First-principles data

r2SCAN+rVV10 predicts that NaCoO$_{2}$ [Pna2$_{1}$] has a V/N of 13.0 Å^3/atom.